Simulation summary

HfSnPtSe₆ (space group No. 146), 2D slab, 1 layer thick | HISS | calculated minimum direct band gap: 2.354 eV | hole effective mass (harmonic mean over directions): 0.301 m0
Nb3W3Ga2 (space group R32) | PBEsol | volume: 15.9 Å^3/atom
SrPdAuAsBi (space group P4/nmm) | HSE06 | calculated bandgap: 0.00 eV
Cs₂MoF₆ (space group No. 164), neutral hydrogen in an interstitial position (Hᵢ), calculated in a cell of 27 atoms | vdW-DF2 | M_tot per cell: 7 Bohr magnetons | highest spin magnetic moment among all atomic sites: 1.994 Bohr magnetons
Ni₃In (space group No. 221), (311) surface, 6.7 Å thick | HSE06 (remark: doubtful: it includes the strain energy of another functional's geometry) | surface energy per unit area: 1.34 J/m^2
CuTa₂O₆ (space group No. 44), cobalt substituting for copper (Co_{Cu}), 1 out of 4 | r²SCAN+rVV10 | M_tot per cell: 6 Bohr magnetons | highest spin magnetic moment among all atomic sites: 2.618 Bohr magnetons
W₅GeSi₉ (space group No. 107), niobium substituting for tungsten (Nb_{W}) (site 1 of 5), doped with 5% niobium | TM | electronic DOS in a window of about ±0.4 eV centered on the Fermi energy: 0.159 states/eV per atom
perovskite CaCrO₃, (001) surface, 5.2 Å thick | PBEsol (remark: not the ground state) | electronic DOS in a window of about ±0.2 eV centered on the Fermi energy: 0.621 states/eV per atom | spin polarisation in the vicinity of the Fermi level: 100 % | highest spin magnetic moment among all atomic sites: 1.564 Bohr magnetons
Ba₂LaTaO₆ (space group No. 148) | HSE06 | calculated largest gap near E_F: 5.188 eV | calculated HOMO-LUMO gap: 5.188 eV
ZnN₆ (space group No. 1), indium substituting for zinc (In_{Zn}), 1 out of 4 | BLYP+D3 | M_tot per cell: 1 Bohr magnetons | highest spin magnetic moment among all atomic sites: 0.444 Bohr magnetons
WCuAl (space group No. 151), (0001) surface, 8.5 Å thick | LDA | calculated bandgap: 0.00 eV
HfTi₂Cr₂N₅ (space group No. 160) | r2SCAN | electronic DOS in a window of about ±0.4 eV centered on the Fermi energy: 0.260 states/eV per atom | spin polarisation in the vicinity of the Fermi level: -13.28 % | highest spin magnetic moment among all atomic sites: 2.654 Bohr magnetons